AlRu (Pm-3m), Ru(Al) center | r2SCAN + dilute-defect thermodynamics (remark: not checked against measurements) | low-temperature effective formation energy at exact stoichiometry 0.95 eV
Al2Lu (Fd-3m), Lu on Al's site | RPBE + dilute-defect thermodynamics (remark: not checked against measurements) | low-temperature effective formation energy at exact stoichiometry 1.50 eV
Al3Zr4 (P6/mmm), Al(Zr) center, the 2e Zr site | PBEsol + dilute-defect thermodynamics (remark: not checked against measurements) | low-temperature effective formation energy at exact stoichiometry 1.49 eV
Al3Nb (I4/mmm), Nb vacancy, D022 structure | PBEsol + dilute-defect thermodynamics (remark: not checked against measurements) | low-temperature effective formation energy at exact stoichiometry 1.75 eV
TaAl3 (I4/mmm), Al(Ta) center, D022 structure | r2SCAN + dilute-defect thermodynamics (remark: not checked against measurements) | low-temperature effective formation energy at exact stoichiometry 2.44 eV
LiAl3 (Pm-3m), V(Al) center | PBEsol + dilute-defect thermodynamics (remark: not checked against measurements; defects are too plentiful for the dilute model) | low-temperature effective formation energy at exact stoichiometry 0.94 eV
Ni3Si (Pm-3m), interstitial Si, having pushed one Ni off its site | r2SCAN + dilute-defect thermodynamics (remark: not checked against measurements; may not be converged with the cell's size) | low-temperature effective formation energy at exact stoichiometry 4.42 eV
YAl2 (Fd-3m), Al(Y) center | r2SCAN + dilute-defect thermodynamics (remark: not checked against measurements) | low-temperature effective formation energy at exact stoichiometry 1.93 eV
CaAl4 (I4/mmm), V(Ca) center | r2SCAN + dilute-defect thermodynamics (remark: not checked against measurements) | low-temperature effective formation energy at exact stoichiometry 0.66 eV
LuSi (Cmcm), Si vacancy | PBEsol + dilute-defect thermodynamics (remark: not checked against measurements) | low-temperature effective formation energy at exact stoichiometry 2.26 eV
AlNi (Pm-3m), Al(Ni) center | PBEsol + dilute-defect thermodynamics (remark: not checked against measurements) | low-temperature effective formation energy at exact stoichiometry 2.06 eV
ReAl6 (Cmcm), V(Al) center, the 8g Al site | PBEsol + dilute-defect thermodynamics (remark: not checked against measurements) | low-temperature effective formation energy at exact stoichiometry 2.28 eV
NiSi (Pnma), Ni(Si) center | PBEsol + dilute-defect thermodynamics (remark: not checked against measurements) | low-temperature effective formation energy at exact stoichiometry 1.67 eV
Al3Lu (Pm-3m), Lu on Al's site | RPBE + dilute-defect thermodynamics (remark: not checked against measurements) | low-temperature effective formation energy at exact stoichiometry 1.96 eV
Ru2Al3 (I4/mmm), Al vacancy, the 4e Al site | PBEsol + dilute-defect thermodynamics (remark: not checked against measurements) | low-temperature effective formation energy at exact stoichiometry 2.25 eV
AlPt (P213), Al(i) center | r2SCAN + dilute-defect thermodynamics (remark: not checked against measurements; a host atom left its site as it relaxed; may not be converged with the cell's size) | low-temperature effective formation energy at exact stoichiometry 4.80 eV